crystal, system, functional, remark, transition-state energy (relative to the separated reactants) [eV], activation barrier (from the adsorbed state) [eV]
amorphous SiO2 with 4.1 OH per 100 Å² of surface, "reaction O-H* + MoO2Cl2 → O-MoO2Cl* + HCl at a full inhibitor layer of (dimethylamino)dimethyl(3,3,3-trifluoropropyl)silane (bound by SiMe2(C2H4CF3)(NMe2) + H* → SiC5H10F3* + C2H7N; 2.1 per nm²), 1.45 nm² cell", optB88-vdW//r2SCAN+rVV10, not checked against measurements; an unconfirmed saddle; one patch of a glass that a learned potential made; the slab has a lower form, 0.22, 0.89